Simulation summary

Zr3Te (I-4) by PBEsol, from the Fermi surface → mean plasma frequency 1.38 eV
La4Y2B2N7 (C2/m) by r2SCAN+rVV10, from the Fermi surface → mean plasma frequency 1.65 eV
ScReGe2 (Pbam) by r2SCAN, from the Fermi surface → mean plasma frequency 1.87 eV
Fe3Ge (Pm-3m) by r2SCAN, from the Fermi surface → mean plasma frequency 5.43 eV
Mo3P (I-42m) by r2SCAN, from the Fermi surface → mean plasma frequency 2.62 eV
ordered VGa0.5Al2.5 (P4/mmm) by r2SCAN, from the Fermi surface → mean plasma frequency 1.30 eV
Y2MoRuB4 (Pmn21) by PBE, from the Fermi surface → mean plasma frequency 0.87 eV
Th2Cu (I4/mcm) by r2SCAN, from the Fermi surface → mean plasma frequency 4.22 eV
TiMo2B4 (Immm) by r2SCAN, from the Fermi surface → mean plasma frequency 5.83 eV
RaZr4S8 (P2/m) by r2SCAN, from the Fermi surface → mean plasma frequency 2.56 eV
Pd2B (Pnnm) by r2SCAN, from the Fermi surface → mean plasma frequency 5.87 eV
LiNi3N (Pm-3m) by r2SCAN, from the Fermi surface → mean plasma frequency 3.13 eV